Calculated properties

AuCu$_{2}$PS$_{4}$ (I$\bar{4}$2m, no. 121) | r²SCAN | m$_{h}$* (ab plane): 0.82 m_0 | m*$_{h}$,∥c: 1.6 m_0
α-arsenic telluride | r²SCAN+rVV10 | m*$_{h}$,b: 0.17 m_0 | hole effective mass at 8 degrees from the direction perpendicular to the ab plane: 0.32 m_0 | m$_{h}$* (8° from a): 2.1 m_0 [measured: hole mass = 0.5 m_e]
calcium fluoride phosphate (Ca$_{5}$(PO$_{4}$)$_{3}$F) (P6$_{3}$/m, no. 176) | r²SCAN | m$_{h}$* (ab plane): 16 m_0 | m*$_{h}$,∥c: 6.9 m_0
MgAgKBr$_{4}$ (P2$_{1}$/m, no. 11) | r²SCAN+rVV10 | m*$_{h}$,b: 2.2 m_0 | hole mass 6° off [10$\bar{1}$]: 14 m_0 | hole mass 21° off [101]: 22 m_0